Nb2AuC [P63/mmc] by r2SCAN meta-GGA => bulk elastic modulus 204 GPa
barium lanthanum silicide (BaLa₄Si₃) [I4/mcm, #140] by r2SCAN meta-GGA => bulk elastic modulus 50 GPa
thortveitite-type Mg2As2O7 [C2/m] by r2SCAN+rVV10 => bulk elastic modulus 120 GPa
otavite (CdCO₃) [R3̄c, #167] by r2SCAN meta-GGA => bulk elastic modulus 107 GPa; vs experiment: bulk modulus = 97 GPa
ZrTc4Ge2 [P42/mnm] by DFT (PBEsol) => bulk elastic modulus 232 GPa
zirconium niobium carbide (Zr₂NbC₃) [Immm, #71] by r2SCAN meta-GGA => bulk elastic modulus 258 GPa
scandium iridium sulfide (Sc₃IrS₆) [Fdd2, #43] by r2SCAN+rVV10 => bulk elastic modulus 67 GPa
ZrHfGe₂SbTe [P4/nmm, #129] by r2SCAN+rVV10 => bulk elastic modulus 101 GPa
AlV₂O₅B [Pbam, #55] by r2SCAN+U => bulk elastic modulus 189 GPa
Ru₂Ba₅O₉I₂ [P6₃/mmc, #194] by r2SCAN+rVV10 => bulk elastic modulus 46 GPa
Ti-Pd-Sn compound Ti₂₅Pd₂₇Sn₂₆ [R3, #146] by r2SCAN meta-GGA => bulk elastic modulus 128 GPa
MgAl2Si10O24 [P1] by DFT (PBEsol) => bulk elastic modulus 17 GPa
Na-Pd compound NaPd₇ [P6₃/mmc, #194] by r2SCAN meta-GGA => bulk elastic modulus 149 GPa
Ti₂Au₂AgLiO₆ [Cmcm, #63] by r2SCAN meta-GGA => bulk elastic modulus 130 GPa
Ac5RuS4 [C2/m] by r2SCAN meta-GGA => bulk elastic modulus 61 GPa
AgLaOSe [P4/nmm, #129] by r2SCAN meta-GGA => bulk elastic modulus 74 GPa
BaCu9Al4 [R-3m] by r2SCAN meta-GGA => bulk elastic modulus 93 GPa
zinc hafnium nitride (Zn₁₉Hf₂₀N₄₀) [Cm, #8] by r2SCAN meta-GGA => bulk elastic modulus 190 GPa
niobium tungsten rhenium nitride (Nb₂WRe₅N₁₂) [P321, #150] by DFT (PBEsol) => bulk elastic modulus 256 GPa
sodium molybdenum oxide (NaMo₂O₅) [P1̄, #2] by r2SCAN meta-GGA => bulk elastic modulus 119 GPa
nickel chromium oxide (Ni₈Cr₂O₁₁) [P3̄, #147] by r2SCAN+U => bulk elastic modulus 208 GPa
Zr4PdCuGe4P2S2 [P-4m2] by r2SCAN meta-GGA => bulk elastic modulus 137 GPa
Hf-Cu-Ga compound HfCuGa [F4̄3m, #216] by r2SCAN meta-GGA => bulk elastic modulus 130 GPa
K2Sn2S5 [C2/c] by r2SCAN meta-GGA => bulk elastic modulus 28 GPa